Simulation summary

Task: estimate the PBEsol result for SnGe4O9 (space group C2, monoclinic) (remark: doubtful).
Answer: harmonic mean of the directional hole effective masses 2.718 m0

Task: estimate the r2SCAN result for MoSi3C4 (space group Cm, monoclinic).
Answer: unit cell dimension a 10.60 Å, lattice parameter b 3.056 Å, lattice parameter c 5.520 Å, theoretical density 4.290 g/cm³, average nearest-neighbor distance 1.891 Å and conventional-cell β 98.80 deg

Q: What does r2SCAN give for CsRb2Br3 (space group P-3m1)?
A: The effective mass of electrons is 0.39 m0.

Task: estimate the vdW-DF3-opt2 result for coloradoite (mercury telluride) (biaxial ε∥ = +1.5%, (110) plane).
Answer: strain energy 2.790 meV/atom and average in-plane stress (tensile positive) 0.857 GPa